Compound  Space group  Case  Method  Remark  Result
Al1 Au1 Nd1  P-62m, #189  -  GGA-PBEsol  -  cell volume per atom 21.3 Å³/atom
Mo3 S2 Se4 Te2 Ti1  P3m1, #156  -  SOGGA  doubtful: it includes the strain energy of another functional's geometry  formation energy -0.70 eV per atom
Al2 Co1 Ni1  P4/mmm, #123  -  GGA-PBEsol  -  formation energy -0.63 eV per atom
Ga5 Lu1 Ni1  P4/mmm, #123  -  SevenNet-0 (machine-learned potential)  -  formation energy -0.46 eV per atom
ordered Si1.5Ge0.5C  Cm, #8  +1.5% (001) biaxial strain  GGA-PBEsol  -  cell volume per atom 13.4 Å³/atom
C3H5AuIN  P21/m, #11  -  rVV10  -  cell volume per atom 14.5 Å³/atom
Pd1 Sc5 Zn4  P4/mmm, #123  -  GGA-PBEsol  -  formation energy -0.49 eV per atom
Cs2BaPb2Te4  C2/m  -  MACE-MPA-0+D3(BJ) (machine-learned potential)  -  cell volume per atom 43.5 Å³/atom
I6 Mg1 Na1 Sb1  P312, #149  -  r²SCAN  -  lowest zone-centre optic mode frequency (negative when imaginary) 30.25 cm-1
ordered PbZnSe0.5Te1.5  P-4m2, #115  -  GW (G0W0@r2SCAN)  -  computed bandgap energy 0.54 eV
Al1 Ru2 Y3  P4/mmm, #123  using the Y3Ru2In cell parameters  HSE  -  electronic DOS in a window of about ±0.2 eV centered on the Fermi energy 0.455 states/eV per atom; G_Hill 45.59 GPa; Young's modulus (Voigt–Reuss–Hill average) 114.3 GPa; single-crystal elastic constant C11 168.9 GPa; single-crystal elastic constant C12 39.41 GPa; single-crystal elastic constant C13 48.32 GPa
Ba2 Cd1 O6 Se1  Fm-3m, #225  -  LDA  -  cell volume per atom 13.4 Å³/atom
Co4PdSi5  P4/m  -  HSE  doubtful  formation energy -0.24 eV per atom
Cu1 La3  P4/mmm, #123  -  r²SCAN  -  cell volume per atom 30.7 Å³/atom
Co2 Cr1  Cmcm, #63  -1% (001) biaxial strain  r²SCAN  -  electronic DOS in a window of about ±0.2 eV centered on the Fermi energy 1.055 states/eV per atom; E(ε) − E(0) 3.968 meV/atom; direction-averaged in-plane stress σ_ip (positive for tension) -6.427 GPa
C5 Fe1 O5  C2/c, #15  pressure: 6 GPa  DD-r2SCANH  -  computed bandgap energy 6.08 eV
Se3 Sn1 Te1 Zn3  R3m, #160  -  MACE-MPA-0 (machine-learned potential)  -  formation energy -0.53 eV per atom
O6 Ru2 Sr1  P-31m, #162  +1.5% (11-20) biaxial strain  N12  -  E(ε) − E(0) 2.136 meV/atom; direction-averaged in-plane stress σ_ip (positive for tension) 1.922 GPa
Al3 Cu2 Ir1  P4/mmm, #123  -  SevenNet-l3i5 (machine-learned potential)  -  cell volume per atom 13.5 Å³/atom
Ca3Zn3Hg  Imm2  -  PET-OMAD-S (machine-learned potential)  -  lowest zone-centre optic mode frequency (negative when imaginary) 52.61 cm-1
Se5 Ti3  C2/c, #15  +3.6% strain along [010], no Poisson relaxation  GFN1-xTB (tight binding)  -  electronic DOS in a window of about ±0.4 eV centered on the Fermi energy 2.498 states/eV per atom
PbTa2O6  P4/mmm  -  optB88-vdW  -  lowest zone-centre optic mode frequency (negative when imaginary) 35.69 cm-1
Mn3 Nb2 Ti1  P4/mmm, #123  -  LDA+SOC  -  magnetization M 0.01 Bohr magnetons per atom
Bi2SbTe3  P-3m1  -3% uniaxial strain along [0001]  r2SCAN+D3(BJ)  -  E(ε) − E(0) 2.711 meV/atom; uniaxial tensile stress (negative in compression) -0.863 GPa